CsKI2 in R-3m; r²SCAN shifted to the HSE06 gap with spin–orbit coupling; refractive index at 589 nm (across c) 1.75; refractive index at 589 nm (along c) 1.76
C13H12ClCuN9S in Cmc21; HSE06; computed band gap 3.1 eV
Ba2SrAl in #123; r2SCAN; elastic constant (C11) 29.9 GPa; elastic constant (C12) 8.0 GPa; elastic constant (C13) 9.7 GPa; elastic constant (C33) 16.9 GPa; elastic constant (C44) 10.9 GPa; elastic constant (C66) 12.7 GPa
Rb2CuBr4 in #123; r²SCAN+U+rVV10; mean spins with what they induce (Cu) 1 μB
Cs2TcI4Br2 in #12; HSE06; computed least direct gap 1.89 eV
HgWCl4 in #2; HSE06; computed band gap 2.2 eV
SrCaMgAsP in #36; r²SCAN+rVV10; gap slope with pressure -76.9 meV/GPa; computed gap slope with log volume 3.51 eV; computed least direct gap slope with log volume 2.67 eV; hydrostatic bulk modulus 45.7 GPa
CaMgAmNbO6 in #7; r²SCAN shifted to the HSE06 gap; onset of direct absorption at 1 per μm 3.24 eV; computed onset above band gap 0.18 eV; onset of direct absorption at 10 per μm 3.35 eV; direct absorption at 589 nm 0.00 per μm; efficiency of an ideal solar cell 0.5 μm thick by direct absorption 2.3 %
BaCu2Zn in R3m; r2SCAN; permittivity at 633 nm (ε1) -10; permittivity at 633 nm (ε2) 12
Cs2Au2ThSe4 in #12; r²SCAN+rVV10; mean Bader basin volume (Cs) 37.1 Å³; mean Bader basin volume (Au) 24.8 Å³; mean Bader basin volume (Th) 21.3 Å³; mean Bader basin volume (Se) 32.2 Å³
KCoCrSe3 in #11; r2SCAN; hole mass (along b) 0.38 m_e; hole mass (along [101]) 1.4 m_e
Ca2ZnIrO6 in #12; r2SCAN; sizes of spin moments (with spin-orbit coupling, Ir) 1.06 μB; sizes of spin moments (with spin-orbit coupling, O) 0.16 μB